Computed values

Crystal, Space group, Method, "ω_p,mid/ω_p,min"
Hg4Ca3Po, P-3m1, r²SCAN, 12.8
Sn5Nb3Cs2Br, P-6m2, r²SCAN, 13.2
Bi4NbTi2Rb, C2/m, r²SCAN, 7.1
NiBaPH, P4/mmm, r²SCAN, 14.6